DFT results

crystal, space group, case, theory, remark, result
monoclinic ZrO2, -, "Os_Zr, charge +1, spin 3/2, about C1 symmetry, nucleus: Zr with 7 O at 2.04 to 2.35 Å, 3.38 Å from the atom with the most spin", r²SCAN on HSE06 geometries, not checked against measurements, quadrupole interaction constant eQV_zz/h for zirconium-91 -29.1 MHz
HfZrO4, #7, "La_Hf–W_Hf, polar orthorhombic phase, Hf and Zr in alternate (001) planes, charge -1, spin 1, about C1 symmetry, nucleus: Zr with 7 O at 2.03 to 2.26 Å, 3.45 Å from the atom with the most spin", hybrid DFT (HSE06), not checked against measurements, quadrupole interaction constant eQV_zz/h for zirconium-91 20.9 MHz; quadrupolar asymmetry parameter ηQ 0.66